First-principles data

PBEsol+SOC predicts that a free-standing 2D crystal of MoWS<sub>4</sub> (+0.75% biaxial strain in its plane) has an ionization energy of 5.7 eV.

PW91 predicts that a free-standing 2D crystal of CrSBr (chromium sulfur bromide) has an ionization energy of 5.9 eV.

DFT-r2SCAN predicts that a sheet of GeAsSe has an ionization energy of 5.9 eV.

MS2 predicts that a free-standing 2D crystal of ZrHf<sub>3</sub>SSe<sub>7</sub> has an ionization energy of 5.8 eV.

PBE0@PBE predicts that a free-standing 2D crystal of BiSbSeTe<sub>2</sub> has an ionization energy of 5.8 eV.

LAK predicts that a free-standing 2D crystal of WSSe (remark: doubtful) has an ionization energy of 5.2 eV.

HSE06@PBE predicts that a free-standing 2D crystal of WTe<sub>2</sub> (tungsten telluride) (-0.75% biaxial strain in its plane) (remark: doubtful: the step to a band edge, which was taken from another method's bands, may not hold here) has an ionization energy of 4.8 eV.

DFT-PBE predicts that a free-standing 2D crystal of Zr<sub>4</sub>SSe<sub>7</sub> (-1.5% biaxial strain in its plane) has an ionization energy of 5.5 eV.

DFT-HSE06 gives a free-standing 2D crystal of SbInSe<sub>2</sub>Te (remark: doubtful) an ionization energy of 5.4 eV.

rSCAN predicts that a free-standing 2D crystal of BiCdSbTe<sub>4</sub> has an ionization energy of 5.3 eV.

DFT-HSE06 predicts that a free-standing 2D crystal of NiO<sub>8</sub>Cl<sub>2</sub> (+1% biaxial strain in its plane) has an ionization energy of 10.0 eV.

DFT (LDA) predicts that a free-standing 2D crystal of PtSSe (-3% biaxial strain in its plane) has an ionization energy of 5.9 eV.

DFT-PBE predicts that a sheet of Ti2Se3S (+3% biaxial strain in its plane) has an ionization energy of 6.3 eV.

HSEsol predicts that a free-standing 2D crystal of CrCl<sub>3</sub> (chromium trichloride) has an ionization energy of 8.3 eV.

r2SCAN+rVV10 gives a free-standing 2D crystal of ZrS<sub>2</sub> (zirconium(IV) sulfide) (+4% uniaxial strain along a shortest lattice vector, other dimensions held) an ionization energy of 6.8 eV.

revPBE predicts that a free-standing 2D crystal of Mo<sub>2</sub>S<sub>3</sub>Se (remark: doubtful) has an ionization energy of 5.4 eV.

DFT-PBEsol gives a sheet of KSbSeTe an ionization energy of 5.1 eV.

TPSS predicts that a free-standing 2D crystal of BiSb<sub>3</sub>Se<sub>2</sub>Te<sub>4</sub> has an ionization energy of 5.1 eV.

DFT-PBE predicts that a sheet of TlI (+1% biaxial strain in its plane) has an ionization energy of 5.4 eV.

WC predicts that a free-standing 2D crystal of WS<sub>2</sub> (tungsten disulphide) (+4.5% uniaxial strain along a shortest lattice vector, other dimensions held) has an ionization energy of 5.7 eV.

DFT-PBE gives a free-standing 2D crystal of ZnCdCl<sub>4</sub> (+1% biaxial strain in its plane) an ionization energy of 7.9 eV.

DFT-r2SCAN predicts that a free-standing 2D crystal of MgO (magnesia) has an ionization energy of 5.2 eV.

DFT-PBE gives a free-standing 2D crystal of ScSbSe<sub>2</sub>Te (+1% biaxial strain in its plane) (remark: doubtful) an ionization energy of 4.7 eV.

PW91 gives a sheet of MoSSe (remark: doubtful) an ionization energy of 5.3 eV.

RPBE gives a free-standing 2D crystal of CdCaCl<sub>4</sub> (+3% uniaxial strain in its plane, at right angles to a shortest lattice vector, other dimensions held) an ionization energy of 8.0 eV.

DFT-PBE gives a free-standing 2D crystal of W<sub>3</sub>S<sub>4</sub>Se<sub>2</sub> (remark: doubtful) an ionization energy of 5.8 eV.

PBE+U predicts that a free-standing 2D crystal of FeBrCl has an ionization energy of 6.5 eV.

PBE+D3 predicts that a free-standing 2D crystal of InS (indium monosulfide) has an ionization energy of 6.3 eV.

SCAN gives a free-standing 2D crystal of SnI<sub>2</sub> (tin diiodide) (on the lattice of PbI2) an ionization energy of 6.1 eV.

rev-vdW-DF2 predicts that a 2D form of Ge4SSeTe2 (both in-plane lattice constants changed by +1.6%) has an ionization energy of 4.8 eV.

DFT-r2SCAN gives a free-standing 2D crystal of MoO<sub>2</sub> (molybdenum dioxide) (+1% biaxial strain in its plane) an ionization energy of 6.8 eV.

RPBE+SOC gives a free-standing 2D crystal of Mo<sub>2</sub>WS<sub>6</sub> (+2.4% biaxial strain in its plane) an ionization energy of 5.6 eV.